Computed values

According to DFT-HSE06, a Mg$_{Al}$-Va$_{Al}$ pair in rhombohedral lanthanum aluminate (R$\bar{3}$c) (remark: a level of Mg_Al–v_Al may be missing) has a metastable (-2/-1) charge transition level above the VBM of 1.27 eV, a metastable (-2/-1) charge transition level below the CBM of 4.19 eV, a metastable (-3/-2) charge transition level above the VBM of 1.62 eV, a metastable (-3/-2) charge transition level below the CBM of 3.84 eV, a metastable (-4/-3) charge transition level above the VBM of 1.42 eV and a metastable (-4/-3) charge transition level below the CBM of 4.05 eV.